| compound | symmetry | system | method | remark | result |
|---|---|---|---|---|---|
| monoclinic MgGaSnN3 | Cc | neutral vacant tin site, 36-atom cell | r2SCANh | doubtful | computed maximum gap around the Fermi energy 0.965 eV |
| monoclinic NaMg2AlSeS3 | Cm | - | PET-MAD-S 1.6 (machine-learned potential) | - | atomic volume 23.6 Å^3/atom |
| monoclinic AlSeI | C2/m | arsenic incorporated on the selenium sublattice, 1 in 12 | HSE06+D3(BJ) | - | computed maximum gap around the Fermi energy 2.500 eV; computed occupied-unoccupied gap 0.000 eV |
| hexagonal Ca3Pt2In3 | P-62m | - | HSEsol | - | computed energy gap 0.00 eV |
| trigonal Sc2C | P-3m1 | (10-10) facet, 8.5 Å film | HSE06 | - | computed energy gap 0.00 eV |
| tetragonal La14InAl | P4/mmm | neutral indium self-interstitial, 32-atom cell | r2SCAN+SOC | - | N(E) within ~0.4 eV of EF 1.246 states/eV per atom |
| orthorhombic HfMnInS3 | Cmcm | - | vdW-DF2 | not the ground state | N(E) within ~0.4 eV of EF 0.441 states/eV per atom; spin polarization near the Fermi level -72.42 %; largest on-site spin moment 3.539 μ_B |
| tetragonal Rh3Pt | P4/mmm | (110) facet, 5.7 Å film | PBEsol | - | computed energy gap 0.00 eV |
| CaYAgS3 | P21/m | - | HISS | - | computed minimum vertical band gap 2.444 eV; hole effective mass mh* harmonically averaged over directions 0.573 m₀ |
| HfZrPtTe6 | P3m1 | - | rev-vdW-DF2 | - | N(E) within ~0.4 eV of EF 0.285 states/eV per atom |
| tetragonal Ru4Zn2SnGe | P4/mmm | - | HSE06 | - | N(E) within ~0.4 eV of EF 0.708 states/eV per atom |
| trigonal ScPbIO6 | P312 | - | MACE-MPA-0 (machine-learned potential) | - | elastic stiffness constant C44 34.29 GPa; Poisson's ratio (Voigt–Reuss–Hill average) 0.302; longitudinal acoustic velocity (polycrystalline average) 4.842 km/s; transverse sound velocity vt of the polycrystalline aggregate 2.579 km/s; elastic-constant Debye temperature TD 344.8 K |